At the DFT-r2SCAN level, the (01-12) surface of CaSc3Rh4 (R-3m) (ending in half a plane of Sc over 2 Rh) shows a work function of 3.25 eV.
According to DFT-r2SCAN, the (100) surface of Mn2As (P4/nmm) (ending in Mn2As over Mn2As) has a work function of 4.38 eV.
At the DFT-r2SCAN level, a (10-10)-oriented Hf6PtAl2 surface (P-62m) (a half layer of Hf termination above Al, Hf and Hf) shows a work function of 3.93 eV.
At the DFT-r2SCAN level, a (110)-oriented Tb4PtGa12 surface (Im-3m) (2 Ga termination above Tb2PtGa2) shows a work function of 4.33 eV.
At the DFT-r2SCAN level, a (10-11)-oriented L11 PtCu surface (a half layer of Pt termination above Cu) shows a work function of 5.16 eV.
At the DFT-r2SCAN level, a (100)-oriented Rh6Zn5Si surface (Immm) (Rh6Zn5Si termination above Rh6Zn5Si) shows a work function of 4.80 eV.
At the DFT-r2SCAN level, a (10-10)-oriented h-ZrRuP surface (Zr termination above P) shows a work function of 3.56 eV.
At the DFT-r2SCAN level, a (100)-oriented PtCu2Zn surface (P4/mmm) (CuZn termination above PtCu) shows a work function of 4.20 eV.
At the DFT-r2SCAN level, a (111)-oriented L21 ScPt2In surface (a half layer of In termination above Pt) shows a work function of 4.52 eV.
According to DFT-r2SCAN, a (001)-oriented CaPt3P surface (P4/nmm) (P termination above 4 Pt) has a work function of 5.38 eV.
According to DFT-r2SCAN, a (11-21)-oriented Sm2Zn6Ge3 surface (P-62m) (a half layer of Zn termination above Ge) has a work function of 4.51 eV.
According to DFT-r2SCAN, a (101)-oriented CrO2 surface (Pnma) (O termination above O and CrO) has a work function of 6.41 eV.
According to DFT-r2SCAN, the (010) surface of Sc7Pd2Se2 (Imm2) (ending in ScSe2 over Sc) has a work function of 3.62 eV.
At the r2SCAN+rVV10 level, the (010) surface of Ba2Cu2HfSe5 (C2/m) (ending in Ba2Cu2HfSe5 over Ba2Cu2HfSe5) shows a work function of 3.79 eV.
At the DFT-r2SCAN level, the (101) surface of LiIrSn4 (I4/mcm) (ending in Sn over Ir) shows a work function of 4.51 eV.
According to DFT-r2SCAN, a (001)-oriented EuRhGe3 surface (I4mm) (Rh termination above 2 Ge) has a work function of 4.53 eV.